Calculations on the product complex of the gas-phase ligand exchange MoO2I2 + AlH3 → MoH(O)2I + AlH2I (singlet) with r2SCAN-D4//ωB97X-D3(BJ) (remark: not checked against measurements) yield an enthalpy at 298 K with respect to the infinitely separated reactants of -148.3 kJ mol⁻¹.

With harmonic transition-state theory on RPBE//rev-vdW-DF2, we obtain for the dissociation of adsorbed CHOH into adsorbed COH and H on Ru(0001) (remark: the saddle is mainly another motion than the bond's breaking) a log10(k$_1$/s⁻¹), forward step, T = 200 °C of 11.5, a log10(k$_1$/s⁻¹), forward step, T = 300 °C of 11.8, a log10(k$_1$/s⁻¹), forward step, T = 400 °C of 12.0 and a lg(k$_{rev}$/s⁻¹) at 300 °C, site-normalised, unit coverages of 1.4.

Calculations on indium-doped wurtzite Al$_{0.67}$Sc$_{0.33}$N (2.08% of cation sites) (stress-free, one Al$_{31}$Sc$_{16}$InN$_{48}$ SQS, most favourable unconstrained ferroelectric reversal path identified in a cell of 48 f.u.) with r²SCAN (remark: not checked against measurements) yield a polarization reversal barrier of 67.3 meV per formula unit.

Calculations on an intermediate in the addition reaction MoO$_2$I$_2$ + BH$_3$ → MoH(O)(BH$_2$O)I$_2$ in the gas phase (singlet, with both the reactant and the product bonds) with PBE0-D3(BJ)//ωB97X-D3(BJ) (remark: not checked against measurements) yield an enthalpy at 298 K with respect to the infinitely separated reactants of -101.7 kJ mol⁻¹.

Calculations on XeF$_2$ adsorption on Ge(100)-2×1 with a single H on each atom of every dimer (molecular adsorbate, areal density 0.78 nm⁻²) with r2SCAN+rVV10 (remark: at best metastable, as a reacted form is lower in r2SCAN+rVV10) yield a sum of the net atomic Bader charges over the adsorbate of -0.08 e and a vacuum level shift ΔE$_{vac}$ due to adsorption of 0.07 eV.

With LAK on r2SCAN geometries, we obtain for a Ga atom (neighbours O at 1.83, 1.84 and 1.89 Å; nearest metal Ga at 3.02 Å; 1.77 Å from the defect) with the most spin in its sphere at an O vacancy (charge +1; the missing O was bonded to 3 Ga; nearest metals Ga at 1.8 Å, Ga at 2.5 Å, Ga at 2.7 Å, In at 3.0 Å and Ga at 3.3 Å) in amorphous In-Ga oxide (In:Ga = 1:1) (remark: a learned potential made the glass; it may ionize in a larger cell; this form is never the stable one in HSE06) an atomic s spin population ρ$_s$ in the PAW sphere of 0.119 electrons, a n$_p$↑ − n$_p$↓ within the atomic PAW sphere of 0.100 electrons and a d spin density integrated over the atom's PAW sphere of 0.004 electrons.

Calculations on the reaction Hf(NMe2)4 → Hf(NMe2)3* + NMe2* (Hf(NMe2)4 = tetrakis(dimethylamido)hafnium) at a full inhibitor layer of hexafluoroacetylacetone (enol) (bound by Hhfac → C5HO2F6* + ½ H2; 2.7 per nm²) on bare Cu(111) (1.48 nm² cell) with optB88-vdW//r2SCAN+rVV10 (remark: not checked against measurements; the inhibitors move aside, over an unknown barrier) yield a reaction energy from the separated reactants to the adsorbed products of 0.83 eV.

With HSE06//r2SCAN+rVV10, we obtain for the reaction H(surface) + HBr(g) → Br(surface) + H2(g) on H-passivated Si(110) (one H per top Si atom) in which 9.6 H/nm² have been swapped for Br (periodic surface cell, 1.25 nm² in area) (remark: r2SCAN+rVV10 missed its lab check on metals; a rebuilt layer, which a real surface needn't reach) an average reaction energy from zero to this coverage of -0.36 eV and an interval-averaged reaction energy (coverage from 7.2/nm² to the current coverage) of -0.01 eV.

With DD-r2SCAN, we obtain for the Mn$_{\mathrm{Si}}$ defect in 4H-SiC (at the h site of Si, total magnetic moment 2 μ_B for q = +1 and 3 μ_B for q = 0) a configuration-coordinate difference ΔQ between the q = +1 and q = 0 equilibrium geometries of 0.79 amu^½ Å and a largest single-atom relaxation between charge states +1 and 0 of 0.10 Å.

With vdW-DF2, we obtain for MoF6 adsorbed on bare Ir(111) (coverage 0.98 per nm², intact) (remark: partly dissociated, with a bond stretched by over 18%) a d$_{min}$(Mo_ads-Ir_surf) of 2.43 Å.

With ωB97M-V on a saddle from the learned potential OrbMol-v2, we obtain for the gas-phase oxidative addition Ir(EtCp) + H2 → IrH2(EtCp) (remark: not checked against measurements; DFT didn't confirm this saddle; strong spin-orbit coupling is left out) a transition-state electronic energy relative to the separated reactants (triplet path) of -1.6 kJ/mol.

With r2SCAN+rVV10, we obtain for wurtzite AlN with Gd on 33.3% of the cation sites ((0001) film at -3% biaxial strain, one quasi-random Al32Gd16N48 cell) (remark: this method missed its lab check) a squared thickness-mode coupling factor k_t² of 3.1 %.